[TASK on r2SCAN+rVV10 geometries] ferroelectric Pca2_1 ZrO2(001) film sandwiched between Zr-terminated ZrB2(0001) electrodes under short-circuit conditions, 8 cation layers, mismatch taken up by straining the AlB2-type ZrB2, abrupt interfaces, no domain walls, P = 0 taken at cubic fluorite (remark: the same calculation in HSE06 missed its lab check; the film became distorted at an interface): electron barrier height for polarization directed away from the interface = 1.02 eV, Schottky barrier for electrons ΦBn (P toward the contact) = 0.65 eV, hole barrier height for polarization directed away from the interface = 4.07 eV, Φp (P pointing toward the interface) = 4.44 eV
[PBEsol on r2SCAN+rVV10 geometries] a shorted capacitor of wurtzite AlN (0001) between Al(111) electrodes, 12 cation planes thick, fcc Al strained to fit the film, abrupt single-domain model (remark: the same calculation in HSE06 missed its lab check; an electrode reconstructed): electron barrier height for polarization directed away from the interface = 1.80 eV, Schottky barrier for electrons ΦBn (P toward the contact) = 1.90 eV, hole barrier height for polarization directed away from the interface = 2.42 eV, Φp (P pointing toward the interface) = 2.33 eV
[HSE06 band edges on the r2SCAN+rVV10 line-up] short-circuit capacitor model of (001) ZrO2 in the monoclinic P21/c structure, contacted on both sides by TaN(111) with Ta termination, 8 cation planes thick, clamped to the polar phase's lattice, twofold axis a along the polar phase's long axis, rock-salt TaN strained to fit the film, abrupt single-domain model (remark: this method missed its lab check): electron barrier height averaged over both interfaces = 0.74 eV, valence band offset to the electrode Fermi level, averaged over both interfaces = 4.55 eV
[PBEsol on r2SCAN+rVV10 geometries] a shorted capacitor of polar (Pca21) HfO2 (111) between Ru(0001) electrodes, 6 cation planes thick, hcp Ru strained to fit the film, abrupt single-domain model, polarization counted from cubic fluorite, with 1/2 N added for each outermost cation at its top interface, polarized away from the top interface (remark: the same calculation in HSE06 missed its lab check): electron barrier height for polarization directed away from the interface = 2.16 eV, Schottky barrier for electrons ΦBn (P toward the contact) = 2.01 eV, hole barrier height for polarization directed away from the interface = 2.19 eV, Φp (P pointing toward the interface) = 2.34 eV
[RPBE on r2SCAN+rVV10 geometries] metal–insulator–metal stack (P42/nmc Hf0.5Zr0.5O2 (100) film, TaN (111) electrodes with Ta termination, short-circuited), 8 cation planes thick, ordered alloy, clamped to the polar phase's lattice, pseudocubic indices, fourfold axis in the plane along the polar phase's long axis, rock-salt TaN strained to fit the film, abrupt single-domain model (remark: the same calculation in HSE06 missed its lab check; some inner layers became distorted; an electrode reconstructed; rough, as the potential in the film isn't linear): electron barrier height averaged over both interfaces = 0.40 eV, valence band offset to the electrode Fermi level, averaged over both interfaces = 3.82 eV
[PBEsol on r2SCAN+rVV10 geometries] a shorted capacitor of tetragonal (P4mm) PbZr0.5Ti0.5O3 (001) between Cr(001) electrodes, 17 cation planes thick, ending in PbO, ordered alloy, bcc Cr strained to fit the film, abrupt single-domain model (remark: the same calculation in HSE06 missed its lab check; sensitive to spin; a band edge is near the Fermi level in r2SCAN+rVV10, so carriers may spill into the film; electrons in the film probably pin an interface's barrier): electron barrier height for polarization directed away from the interface = 0.14 eV, Schottky barrier for electrons ΦBn (P toward the contact) = 0.23 eV, hole barrier height for polarization directed away from the interface = 2.25 eV, Φp (P pointing toward the interface) = 2.16 eV
[RPBE on r2SCAN+rVV10 geometries] wurtzite Al0.67Sc0.33N(0001) capacitor with short-circuited Au(001) electrodes, single-domain ordered-alloy slab with 8 cation planes, minority cations forming zigzag chains, fcc gold strained to fit the slab, atomically abrupt interfaces (remark: the same calculation in HSE06 missed its lab check): electron barrier height for polarization directed away from the interface = 1.80 eV, Schottky barrier for electrons ΦBn (P toward the contact) = 1.21 eV, hole barrier height for polarization directed away from the interface = 0.95 eV, Φp (P pointing toward the interface) = 1.54 eV
[LDA on r2SCAN+rVV10 geometries] a shorted capacitor of polar (Pca21) Hf0.5Zr0.5O2 (001) between Mo(110) electrodes, 8 cation planes thick, ordered alloy, bcc Mo strained to fit the film, single domain, polarization counted from cubic fluorite, with Ge in place of all the outermost cations at its top interface, polarized toward the top interface (remark: the same calculation in HSE06 missed its lab check; an interface reacted): electron barrier height for polarization directed away from the interface = 1.24 eV, Schottky barrier for electrons ΦBn (P toward the contact) = 0.87 eV, hole barrier height for polarization directed away from the interface = 2.72 eV, Φp (P pointing toward the interface) = 3.08 eV
[LDA on r2SCAN+rVV10 geometries] a shorted capacitor of polar (Pca21) Hf0.5Zr0.5O2 (001) between LaO-ended LaNiO3(001) electrodes, 8 cation planes thick, ordered alloy, cubic perovskite LaNiO3 strained to fit the film, abrupt single-domain model, polarization counted from cubic fluorite (remark: the same calculation in HSE06 missed its lab check; the electrode is strained by up to 6.2%; an electrode reconstructed): electron barrier height for polarization directed away from the interface = 2.69 eV, Schottky barrier for electrons ΦBn (P toward the contact) = 2.31 eV, hole barrier height for polarization directed away from the interface = 1.26 eV, Φp (P pointing toward the interface) = 1.64 eV
[PBEsol with a finer k-mesh on r2SCAN+rVV10 geometries] MFM capacitor of tetragonal (P4mm) PbZr0.5Ti0.5O3 (001) with its Ni-terminated NiAl(001) top and bottom electrodes shorted, 17 cation planes thick, ending in PbO, ordered alloy, CsCl-type NiAl strained to fit the film, abrupt single-domain model (remark: the same calculation in HSE06 missed its lab check): electron barrier height for polarization directed away from the interface = 1.26 eV, Schottky barrier for electrons ΦBn (P toward the contact) = 0.58 eV, hole barrier height for polarization directed away from the interface = 1.14 eV, Φp (P pointing toward the interface) = 1.82 eV
[RPBE on r2SCAN+rVV10 geometries] ferroelectric Pca2_1 ZrO2(001) film sandwiched between Ti-terminated TiC(111) electrodes under short-circuit conditions, film thickness 8 cation planes, misfit strain taken up by rock-salt TiC, sharp interfaces, no domain walls, P measured from cubic fluorite (remark: the same calculation in HSE06 missed its lab check; the film became distorted at an interface): electron barrier height for polarization directed away from the interface = 0.47 eV, Schottky barrier for electrons ΦBn (P toward the contact) = 0.34 eV, hole barrier height for polarization directed away from the interface = 3.47 eV, Φp (P pointing toward the interface) = 3.59 eV
[spin-polarized r2SCAN+rVV10 on geometries relaxed without spin] shorted capacitor of polar (Pca21) Hf0.5Zr0.5O2 (001) on Ti-ended TiN(111) and under Ta-ended TaN(111), 8 cation planes thick, ordered alloy, rock-salt TiN and rock-salt TaN strained to fit the film, abrupt single-domain model, polarization counted from cubic fluorite, polarized toward the top interface (remark: the same calculation in HSE06 missed its lab check): electron barrier height for polarization directed away from the interface = 1.03 eV, Schottky barrier for electrons ΦBn (P toward the contact) = 1.80 eV, hole barrier height for polarization directed away from the interface = 3.60 eV, Φp (P pointing toward the interface) = 2.82 eV
[HSE06 band edges on the r2SCAN+rVV10 line-up] wurtzite-type Zn0.67Mg0.33O(0001) capacitor with Ti-terminated TiC(111) electrodes at zero bias, film thickness 8 cation layers, ordered zigzag chains of the minor cation, B1-TiC constrained to the film's in-plane lattice, one domain (remark: this method missed its lab check; the electrode is strained by up to 6.1%; an interface reacted; carriers spilled into the film in r2SCAN+rVV10, so barriers and fields reflect a pinned band edge, not the interface): electron barrier height for polarization directed away from the interface = -0.59 eV, Schottky barrier for electrons ΦBn (P toward the contact) = 0.66 eV, hole barrier height for polarization directed away from the interface = 4.02 eV, Φp (P pointing toward the interface) = 2.76 eV
[PBEsol with a finer k-mesh on r2SCAN+rVV10 geometries] a shorted capacitor of wurtzite Al0.67Sc0.33N (0001) between Mo(110) electrodes, 8 cation planes thick, ordered alloy with zigzag chains of the rarer cation, bcc Mo strained to fit the film, abrupt single-domain model, with Al in place of all the outermost cations at its top interface, polarized away from the top interface (remark: the same calculation in HSE06 missed its lab check): electron barrier height for polarization directed away from the interface = 0.74 eV, Schottky barrier for electrons ΦBn (P toward the contact) = 1.19 eV, hole barrier height for polarization directed away from the interface = 2.17 eV, Φp (P pointing toward the interface) = 1.71 eV
[spin-polarized r2SCAN+rVV10 on geometries relaxed without spin] ferroelectric Pca2_1 Hf0.5Zr0.5O2(001) film sandwiched between O-terminated IrO2(100) electrodes under short-circuit conditions, 8 cation planes thick, ordered alloy, rutile IrO2 strained to fit the film, abrupt single-domain model, polarization counted from cubic fluorite, with 1 O removed for each outermost cation at its top interface, polarized away from the top interface (remark: the same calculation in HSE06 missed its lab check; an electrode reconstructed): electron barrier height for polarization directed away from the interface = 2.37 eV, Schottky barrier for electrons ΦBn (P toward the contact) = 1.49 eV, hole barrier height for polarization directed away from the interface = 2.21 eV, Φp (P pointing toward the interface) = 3.09 eV
[LDA on r2SCAN+rVV10 geometries] a shorted capacitor of tetragonal (P42/nmc) HfO2 (100) between Ta-ended TaN(111) electrodes, 8 cation planes thick, clamped to the polar phase's lattice, pseudocubic indices, fourfold axis in the plane along the polar phase's long axis, rock-salt TaN strained to fit the film, abrupt single-domain model (remark: the same calculation in HSE06 missed its lab check; an electrode reconstructed): electron barrier height averaged over both interfaces = 0.63 eV, valence band offset to the electrode Fermi level, averaged over both interfaces = 3.87 eV
[PBEsol on r2SCAN+rVV10 geometries] wurtzite Al0.86B0.14N(0001) sandwiched between short-circuited N-terminated MoN(0001) electrodes, 8 cation layers, cation-ordered alloy with the minority species in zigzag chains, NiAs-structured MoN strained into lattice match with the film, sharp-interface monodomain model (remark: the same calculation in HSE06 missed its lab check; the electrode is strained by up to 6.4%; an electrode reconstructed; sensitive to spin): electron barrier height for polarization directed away from the interface = 3.80 eV, Schottky barrier for electrons ΦBn (P toward the contact) = 2.44 eV, hole barrier height for polarization directed away from the interface = 0.49 eV, Φp (P pointing toward the interface) = 1.85 eV
[r2SCAN+rVV10] shorted metal-insulator-metal capacitor with WSi2(110) electrodes and a wurtzite Al0.86Sc0.14N(0001) dielectric, 8 cation planes thick, ordered alloy with zigzag chains of the rarer cation, tetragonal WSi2 strained to fit the film, abrupt single-domain model (remark: the same calculation in HSE06 missed its lab check; the electrode is strained by up to 7.7%; an electrode reconstructed): electron barrier height for polarization directed away from the interface = 1.64 eV, Schottky barrier for electrons ΦBn (P toward the contact) = 2.07 eV, hole barrier height for polarization directed away from the interface = 2.38 eV, Φp (P pointing toward the interface) = 1.95 eV
[r2SCAN+rVV10] wurtzite-type Al0.67Sc0.33N(0001) capacitor with Ti-terminated TiN(111) electrodes at zero bias, 8 cation planes thick, ordered alloy with zigzag chains of the rarer cation, rock-salt TiN strained to fit the film, single domain, with 1/3 O added for each outermost cation at its top interface, polarized toward the top interface (remark: the same calculation in HSE06 missed its lab check; the electrode is strained by up to 5.6%): electron barrier height for polarization directed away from the interface = 0.66 eV, Schottky barrier for electrons ΦBn (P toward the contact) = 1.58 eV, hole barrier height for polarization directed away from the interface = 2.70 eV, Φp (P pointing toward the interface) = 1.78 eV
[RPBE on r2SCAN+rVV10 geometries] a shorted capacitor of wurtzite Al0.86Sc0.14N (0001) between Co(0001) electrodes, 8 cation planes thick, ordered alloy with zigzag chains of the rarer cation, hcp Co strained to fit the film, abrupt single-domain model (remark: the same calculation in HSE06 missed its lab check; an electrode reconstructed): electron barrier height for polarization directed away from the interface = 1.65 eV, Schottky barrier for electrons ΦBn (P toward the contact) = 1.87 eV, hole barrier height for polarization directed away from the interface = 1.87 eV, Φp (P pointing toward the interface) = 1.65 eV
[PBEsol on r2SCAN+rVV10 geometries] MFM capacitor of tetragonal (P4mm) KNbO3 (001) with its Co-terminated CoAl(001) top and bottom electrodes shorted, 16 cation layers, NbO2 below, KO above, CsCl-type CoAl lattice-matched to the film, abrupt interfaces, monodomain, polarization oriented toward the top interface (remark: the same calculation in HSE06 missed its lab check; carriers spilled into the film in r2SCAN+rVV10, so barriers and fields reflect a pinned band edge, not the interface): electron barrier height for polarization directed away from the interface = 0.29 eV, Schottky barrier for electrons ΦBn (P toward the contact) = -0.24 eV, hole barrier height for polarization directed away from the interface = 1.26 eV, Φp (P pointing toward the interface) = 1.78 eV
[spin-polarized r2SCAN+rVV10 on geometries relaxed without spin] shorted MFM stack of RuAl(110)/o-Hf0.5Zr0.5O2(001) (Pca21)/RuAl(110), film thickness 10 cation planes, chemically ordered alloy, CsCl-structured RuAl strained in-plane to match the film, atomically sharp interfaces, single-domain state, P measured from cubic fluorite (remark: the same calculation in HSE06 missed its lab check): electron barrier height for polarization directed away from the interface = 1.64 eV, Schottky barrier for electrons ΦBn (P toward the contact) = 1.68 eV, hole barrier height for polarization directed away from the interface = 2.97 eV, Φp (P pointing toward the interface) = 2.92 eV
[TASK on r2SCAN+rVV10 geometries] short-circuit capacitor model of (001) HfO2 in the monoclinic P21/c structure, contacted on both sides by IrO2(100) with O termination, 8 cation planes thick, clamped to the polar phase's lattice, twofold axis a along the polar phase's long axis, rutile IrO2 strained to fit the film, abrupt single-domain model (remark: the same calculation in HSE06 missed its lab check; the electrode is strained by up to 5.1%; an electrode reconstructed): electron barrier height averaged over both interfaces = 3.37 eV, valence band offset to the electrode Fermi level, averaged over both interfaces = 2.11 eV
[PBEsol on r2SCAN+rVV10 geometries] wurtzite-structured ZnO(0001) thin film with zirconium (0001) top and bottom electrodes shorted together, 8-cation-plane film, A3 (hcp) Zr strained to the film's in-plane lattice, single domain (remark: the same calculation in HSE06 missed its lab check; an interface reacted; sensitive to the k-mesh; a band edge is near the Fermi level in r2SCAN+rVV10, so carriers may spill into the film): electron barrier height for polarization directed away from the interface = -0.45 eV, Schottky barrier for electrons ΦBn (P toward the contact) = -0.48 eV, hole barrier height for polarization directed away from the interface = 1.16 eV, Φp (P pointing toward the interface) = 1.19 eV
[TASK on r2SCAN+rVV10 geometries] a shorted capacitor of polar (Pca21) ZrO2 (001) between Mo(110) electrodes, 8 cation planes thick, bcc Mo strained to fit the film, abrupt single-domain model, polarization counted from cubic fluorite, with 1/2 F added for each outermost cation at its top interface, polarized toward the top interface (remark: the same calculation in HSE06 missed its lab check): electron barrier height for polarization directed away from the interface = 1.70 eV, Schottky barrier for electrons ΦBn (P toward the contact) = 1.82 eV, hole barrier height for polarization directed away from the interface = 3.41 eV, Φp (P pointing toward the interface) = 3.29 eV
[r2SCAN+rVV10] a shorted capacitor of tetragonal (P4mm) PbZr0.5Ti0.5O3 (001) between TiN(001) electrodes, 16 cation planes thick, ending in (Zr,Ti)O2 below and PbO above, ordered alloy, rock-salt TiN strained to fit the film, abrupt single-domain model, polarized away from the top interface (remark: the same calculation in HSE06 missed its lab check; the electrode is strained by up to 5.5%; sensitive to spin; carriers spilled into the film in r2SCAN+rVV10, so barriers and fields reflect a pinned band edge, not the interface; electrons in the film probably pin an interface's barrier): electron barrier height for polarization directed away from the interface = 0.05 eV, Schottky barrier for electrons ΦBn (P toward the contact) = -0.26 eV, hole barrier height for polarization directed away from the interface = 2.75 eV, Φp (P pointing toward the interface) = 3.06 eV
[PBEsol with a finer k-mesh on r2SCAN+rVV10 geometries] Pca2_1 Hf0.5Zr0.5O2(111) ferroelectric capacitor with Rh(111) electrodes under short-circuit boundary conditions, 6 cation planes thick, ordered alloy, fcc Rh strained to fit the film, abrupt single-domain model, polarization counted from cubic fluorite, with 1 O removed for each outermost cation at its top interface, polarized away from the top interface (remark: the same calculation in HSE06 missed its lab check): electron barrier height for polarization directed away from the interface = 1.42 eV, Schottky barrier for electrons ΦBn (P toward the contact) = 1.83 eV, hole barrier height for polarization directed away from the interface = 2.59 eV, Φp (P pointing toward the interface) = 2.19 eV
[LDA on r2SCAN+rVV10 geometries] zero-bias MIM junction of FE ZrO2(111) (Pca2_1) with Ru(0001) on both sides, 6 cation planes thick, hcp Ru strained to fit the film, abrupt single-domain model, polarization counted from cubic fluorite, with 1 O added for each outermost cation at its top interface, polarized away from the top interface (remark: the same calculation in HSE06 missed its lab check): electron barrier height for polarization directed away from the interface = 2.07 eV, Schottky barrier for electrons ΦBn (P toward the contact) = 1.62 eV, hole barrier height for polarization directed away from the interface = 1.71 eV, Φp (P pointing toward the interface) = 2.16 eV
[TASK on r2SCAN+rVV10 geometries] short-circuited capacitor of tetragonal P4mm PbTiO3 (001) between a SrO-terminated SrRuO3(001) bottom electrode and a SrO-terminated SrMoO3(001) top electrode, 17 cation planes thick, ending in TiO2, cubic perovskite SrRuO3 and cubic perovskite SrMoO3 strained to fit the film, abrupt single-domain model, polarized away from the top interface (remark: the same calculation in HSE06 missed its lab check; carriers spilled into the film in r2SCAN+rVV10, so barriers and fields reflect a pinned band edge, not the interface): electron barrier height for polarization directed away from the interface = 1.01 eV, Schottky barrier for electrons ΦBn (P toward the contact) = -0.42 eV, hole barrier height for polarization directed away from the interface = 1.48 eV, Φp (P pointing toward the interface) = 2.92 eV
[TASK on r2SCAN+rVV10 geometries] wurtzite-structured Al0.75Y0.25N(0001) thin film with hafnium (0001) top and bottom electrodes shorted together, thickness: 8 cation planes, alloy ordering: zigzag chains of the minority cation, electrodes: hcp Hf strained to the film, domain state: single (remark: the same calculation in HSE06 missed its lab check; the electrode is strained by up to 5.0%; an interface reacted): electron barrier height for polarization directed away from the interface = 1.04 eV, Schottky barrier for electrons ΦBn (P toward the contact) = 1.57 eV, hole barrier height for polarization directed away from the interface = 3.27 eV, Φp (P pointing toward the interface) = 2.74 eV
[PBEsol on r2SCAN+rVV10 geometries] zero-bias MIM junction of FE Hf0.5Zr0.5O2(111) (Pca2_1) with Ru(0001) on both sides, 6 cation planes thick, ordered alloy, hcp Ru strained to fit the film, abrupt single-domain model, polarization counted from cubic fluorite, with Ge in place of all the outermost cations at its top interface, polarized away from the top interface (remark: the same calculation in HSE06 missed its lab check): electron barrier height for polarization directed away from the interface = 2.14 eV, Schottky barrier for electrons ΦBn (P toward the contact) = 1.76 eV, hole barrier height for polarization directed away from the interface = 1.79 eV, Φp (P pointing toward the interface) = 2.17 eV
[r2SCAN+rVV10] Pca2_1 Hf0.5Zr0.5O2(111) ferroelectric capacitor with Pt(111) electrodes under short-circuit boundary conditions, 6 cation planes thick, ordered alloy, fcc Pt strained to fit the film, abrupt single-domain model, polarization counted from cubic fluorite, with 1/2 O removed for each outermost cation at its top interface, polarized toward the top interface (remark: the same calculation in HSE06 missed its lab check; an electrode reconstructed): electron barrier height for polarization directed away from the interface = 2.40 eV, Schottky barrier for electrons ΦBn (P toward the contact) = 2.17 eV, hole barrier height for polarization directed away from the interface = 2.19 eV, Φp (P pointing toward the interface) = 2.42 eV